Computed values

With MACE-MPA-0 (machine-learned potential), we obtain for a Ta atom occupying a La lattice site (TaLa) in T′-La$_2$CuO$_4$ [I4/mmm, No. 139] (1 in 10) an energy of substitution of 0.3 eV.

With BEEF-vdW, we obtain for the (001) surface of Au2Ga5 [C2/c] (12.3 Å film) a near-Fermi-level density of states (DOS, window half-width ≈ 0.2 eV) of 0.336 states/eV per atom.